Calculated properties

r2SCAN+D4 predicts that Sc2O2ICl in P4mm has an E<sub>f</sub> of -3.01 eV/atom.

r²SCAN predicts that SrZrPt in F-43m has an E<sub>f</sub> of -0.22 eV/atom.

r2SCAN+rVV10 predicts that Co3CrO4(OH)4 in R3m has an E<sub>f</sub> of -1.45 eV/atom.

r²SCAN predicts that SmMnSbO in P4/nmm has an E<sub>f</sub> of -1.95 eV/atom.

r²SCAN gives TiGePo in P4/nmm an E<sub>f</sub> of -0.47 eV/atom.

r2SCAN+rVV10 gives Li2Sn2Te3 in R-3m an E<sub>f</sub> of -0.62 eV/atom.

r²SCAN predicts that LaLu<sub>5</sub>Rh<sub>4</sub> in P4/mmm has an E<sub>f</sub> of -0.80 eV/atom.

r²SCAN predicts that Pd<sub>4</sub>GaAl<sub>5</sub> in P-3m1 has an E<sub>f</sub> of -0.76 eV/atom.

r2SCAN+rVV10 gives Hf<sub>5</sub>Si<sub>3</sub>N in P6<sub>3</sub>/mcm an E<sub>f</sub> of -1.14 eV/atom.

r²SCAN predicts that lithium potassium tungstate (KLiWO<sub>4</sub>) in Cc has an E<sub>f</sub> of -2.40 eV/atom.

r²SCAN gives Ba<sub>2</sub>PdHg in Amm2 an E<sub>f</sub> of -0.56 eV/atom.

r²SCAN gives Ba<sub>2</sub>AlSi<sub>3</sub> in P3m1 an E<sub>f</sub> of -0.44 eV/atom.

r²SCAN predicts that LiTcRu<sub>2</sub>Rh<sub>2</sub> in P-6m2 has an E<sub>f</sub> of -0.06 eV/atom.

HSE gives Ta2Pt2GaAl in Pmmn an E<sub>f</sub> of -0.70 eV/atom.

r2SCAN+rVV10 gives Mg3SiN in Pm-3m an E<sub>f</sub> of -0.45 eV/atom.

HSE gives Ba<sub>2</sub>HgWO<sub>6</sub> in I4/m an E<sub>f</sub> of -2.20 eV/atom.

r2SCAN+rVV10 gives CdZr(BO<sub>3</sub>)<sub>2</sub> in R-3 an E<sub>f</sub> of -2.75 eV/atom.

r2SCAN+rVV10 predicts that ThOsZn in Imma has an E<sub>f</sub> of -0.24 eV/atom.

r2SCAN+D4 predicts that Y<sub>2</sub>Bi<sub>2</sub>Te<sub>3</sub> in R-3m has an E<sub>f</sub> of -1.14 eV/atom.

r²SCAN predicts that Cs<sub>2</sub>SrPbF<sub>6</sub> in R-3 has an E<sub>f</sub> of -3.18 eV/atom.

r²SCAN gives Li6WN4 in P42/nmc an E<sub>f</sub> of -0.91 eV/atom.

r²SCAN gives Ir<sub>2</sub>BeSi in Fm-3m an E<sub>f</sub> of -0.69 eV/atom.

r2SCAN+D4 predicts that LiNb2Se4 in P-3m1 has an E<sub>f</sub> of -1.15 eV/atom.

r2SCAN+U gives TlRaCoF6 in F-43m an E<sub>f</sub> of -2.82 eV/atom.